Simulation summary

(112̄1) Al₃CuSc₃Si₂ surface [P6̄2m] | r2SCAN | E_surf 1.4 J/m²
AlO₄V [P1̄] | r²SCAN+U | ΔG_OH* 3.09 eV | OER overpotential 1.86 V | Gibbs free energy change for converting adsorbed OH to adsorbed O 1.93 eV | absolute difference between 1.6 eV and the free energy change of the OH-to-O step 0.33 eV
V2O5 [C2/m], (001) surface | r²SCAN+rVV10 | VBM depth below vacuum 8.9 eV
CuPt₂ [Pnma] | r2SCAN | bulk modulus K 234 GPa
Na₂O₂Pb [P1̄] | HSE06 | theoretical energy band gap 2.6 eV
Bi₉In₆K₁₁ [P1̄] | r²SCAN+rVV10 | elongation ratio of the Wulff shape 1.2 | equilibrium morphology flatness 1.02 | surface area fraction of the dominant form on the equilibrium crystal shape 23 % | area-averaged γ of the equilibrium crystal shape (ECS) 0.39 J/m² | E_f of a 5 nm nanoparticle -0.360 eV/atom
Co₁₆CrGe₇O₃₂ [P4̄3m] | HSE06 | heat of formation -1.6 eV/atom
Be₂Li₃Pd₃ [P6̄2m] | r2SCAN | magnetic moment per atom 0.0 Bohr magnetons per atom
Co₂GeIn [Fm3̄m] | r2SCAN | mean atomic volume 14 A^3/atom
Li₃Ni₄O₈Sb [C2/m] | r²SCAN+rVV10 | energy separation to the next conduction band at the CBM 1.03 eV | smallest energy separation to the next band among states near the valence band maximum 0.00 eV | hole effective mass in the lightest direction 1.17 mₑ | mh* along the heaviest direction 4.17 mₑ | energy separation between the VBM and the opposite-spin valence band edge 0.35 eV | separation ΔE between the top valence band and the next lower band at the hole band edge 0.05 eV
Ca2ScTaO6 [P21/c], (001) surface | r²SCAN+U+rVV10 | E_surf 1.6 J/m²
(011) GeNaZn surface [Imm2] | BEEF-vdW, on RPBE's structures (remark: relaxed again to a volume 11% larger than its try's) | H adsorption energy (BEEF-vdW) -0.22 eV | CO adsorption energy (BEEF-vdW) -0.30 eV | hydrogen adsorption energy minus CO adsorption energy calculated with the BEEF-vdW functional 0.08 eV
AlCu₂InS₄ [I4̄] | r²SCAN+rVV10 | G-modulus 31 GPa | Young modulus 83 GPa
CuInTe2 [I-42d] | HSE06 | theoretical energy band gap 1.0 eV [measured: band gap 1.01 eV (chalcopyrite)]
Ta2VO6 [P42/mnm], (110) surface | r2SCAN | E_surf 1.1 J/m²
AlCNb₃ [Cmcm], O at an interstitial site (Oᵢ) | r2SCAN | binding energy of a single interstitial O atom 2.77 eV | volume change on inserting one O atom 6.7 Å3 | change in total cell magnetisation on addition of one oxygen atom 0.00 μB
Fe6CoGe [R3m], (11-20) surface | r2SCAN | vacuum work function 4.8 eV
BaO₂Zn [Cmcm] | HSE06 | theoretical minimum direct band gap 3.87 eV
AsNiO₃ [R3̄] | r²SCAN+U | heat of formation -1.0 eV/atom
AgHoTe₂ [P4̄2₁m] | r2SCAN | heat of formation -1.1 eV/atom
AlO₄Ru [P2₁/c] | HSE06 | mean atomic volume 10 A^3/atom
Hf2AlN MAX phase [P63/mmc], dilute F solute | LDA | ΔH_sol(F on N site) -1.89 eV | solution energy of F on the N site at saturation 3.06 eV | misfit volume of substitutional fluorine on the nitrogen sublattice 1.6 Å3
(100) ε1-Cu₃Ge surface [Pmmn], slab: large | the study of adsorption in BEEF-vdW (on RPBE's structures) | standard deviation of the sulfur adsorption energy over the BEEF-vdW ensemble 0.14 eV
(111̄) P surface [C2/m] | r²SCAN+rVV10 | E_surf 0.1 J/m²
InRu₂V [P4/mmm] | r2SCAN | magnetic moment per atom 0.0 Bohr magnetons per atom
LiSi3P3 [Pbam] | r2SCAN | magnetic moment per atom 0.0 Bohr magnetons per atom
NSc₄ [C2/c] | r2SCAN | heat of formation -0.8 eV/atom
(101̄1) Mo₆PbS₈ surface [R3̄] | r2SCAN (remark: on (10−11), C next to Mo, H to Mo and S) | activation barrier Ea for CH₄(ads) dissociation calculated with the r2SCAN functional 1.45 eV | r2SCAN E_act for surface dissociation of CH₄ (gas-phase initial state) 1.231 eV | r2SCAN saddle-point energy for CH₄ dissociation 1.23 eV
AsCa₃N [Pnma] | HSE06 | theoretical minimum direct band gap 1.68 eV
Ga₂O₅Sr₂ [Ima2] | r²SCAN+rVV10 | bulk modulus K 137 GPa
(131) C49 Si₂Ti surface [Cmcm] | r²SCAN+rVV10 | vacuum work function 4.5 eV [measured: Si2Ti (Fddd): work function 3.95 eV]
AgHgBr3 [Cmc21], (001) surface | r²SCAN+D4 | E_surf 0.2 J/m²